DFT results

Compound; Space group; Functional; Remark; Formation energy [eV/atom]
SrS3; Aea2; PBEsol+D3(BJ); -; -1.26
YTi5Al4; P4/mmm; DFT (r2SCAN); -; -0.26
rhombohedral ordered In0.8Ga0.2P0.6Sb0.4; R3m, no. 160; DFT (PBEsol); -; -0.08
HfTaAg; P4/nmm; hybrid DFT (HSE06); doubtful: it includes the strain energy of another functional's geometry; -0.03
Ti3RuAl3Sn2; P-62m; optB88-vdW; doubtful: it includes the strain energy of another functional's geometry; -0.27
cubic TaCu2Al; Fm-3m, no. 225; PET-OMat-S (machine-learned potential); -; -0.02
orthorhombic NaH2I; Pmmn, no. 59; r2SCAN+D3(BJ); -; -0.80
orthorhombic TiHfWC3; Imm2, no. 44; mBEEF; -; -0.63